Calculated properties

## gas-phase reaction Sb(CF3)3 → Sb(CF3)2 + CF3
a collision-limit estimate on ωB97M-V//PBE0-D3(BJ) results
remark: not checked against measurements
upper bound on log10(k∞/s⁻¹) at 300 °C: -0.9
upper bound on log10(k∞/s⁻¹) at 400 °C: 2.2

## gas-phase reaction YCl2(OMe) → YCl2 + OMe
a collision-limit estimate on ωB97M(2)//PBE0-D3(BJ) results
remark: not checked against measurements
upper bound on log10(k∞/s⁻¹) at 200 °C: -35.7
upper bound on log10(k∞/s⁻¹) at 300 °C: -26.3
upper bound on log10(k∞/s⁻¹) at 400 °C: -19.7

## gas-phase reaction Ni(C5Me5)2 → Ni(C5Me5) + C5Me5
a collision-limit estimate on r2SCAN-D4//PBE0-D3(BJ) results
remark: not checked against measurements; a ground state's spin is unsure
upper bound on log10(k∞/s⁻¹) at 200 °C: -19.8
upper bound on log10(k∞/s⁻¹) at 300 °C: -12.7
upper bound on log10(k∞/s⁻¹) at 400 °C: -7.7

## gas-phase reaction [Be(OMe)2]2 → 2 Be(OMe)2
a collision-limit estimate on r2SCAN-D4//PBE0-D3(BJ) results
remark: not checked against measurements
upper bound on log10(k∞/s⁻¹) at 200 °C: -4.9
upper bound on log10(k∞/s⁻¹) at 300 °C: -0.4
upper bound on log10(k∞/s⁻¹) at 400 °C: 2.8

## gas-phase reaction VCl3(OSiMe3) → VCl3 + OSiMe3
a collision-limit estimate on CCSD(T)//PBE0-D3(BJ) results
remark: not checked against measurements; the program warned about an electronic state
upper bound on log10(k∞/s⁻¹) at 200 °C: -25.7
upper bound on log10(k∞/s⁻¹) at 300 °C: -17.8
upper bound on log10(k∞/s⁻¹) at 400 °C: -12.3

## gas-phase reaction Sc(OMe)3 → Sc(OMe)2 + OMe
a collision-limit estimate on ωB97M-V//PBE0-D3(BJ) results
remark: not checked against measurements
upper bound on log10(k∞/s⁻¹) at 200 °C: -33.1
upper bound on log10(k∞/s⁻¹) at 300 °C: -24.0
upper bound on log10(k∞/s⁻¹) at 400 °C: -17.7

## gas-phase reaction [RhCl(PF3)2]2 → 2 RhCl(PF3)2
a collision-limit estimate on r2SCAN-D4//PBE0-D3(BJ) results
remark: not checked against measurements
upper bound on log10(k∞/s⁻¹) at 200 °C: -5.3
upper bound on log10(k∞/s⁻¹) at 300 °C: -0.7
upper bound on log10(k∞/s⁻¹) at 400 °C: 2.5

## gas-phase reaction Cr(CO)5(PH3) → Cr(CO)5 + PH3
a collision-limit estimate on ωB97M-V//PBE0-D3(BJ) results
remark: not checked against measurements
upper bound on log10(k∞/s⁻¹) at 200 °C: 2.5
upper bound on log10(k∞/s⁻¹) at 300 °C: 5.2
upper bound on log10(k∞/s⁻¹) at 400 °C: 7.0